Simulation summary

Within r2SCAN, an O vacancy with added H near the interface of amorphous Al2O3 on amorphous InGa3Zn2O8 (0.4 Å into the amorphous Al2O3 from interface 2) (remark: one site in one model; shallow levels aren't counted; the passivant doesn't stay bonded at the defect; includes a wider rearrangement of the stack) is found to have a stable charge state across the a-InGa3Zn2O8 band gap of 3 e.

oxygen vacancy near the a-HfO2/a-InGa3Zn2O8 interface (at a depth of 3.4 Å in amorphous HfO2 from interface 1, 4-fold coordinated by Hf) was studied in HISS (remark: one site in one model; shallow levels aren't counted; a lower structure may be missing), where its stable charge state across the a-InGa3Zn2O8 band gap equals 2 e.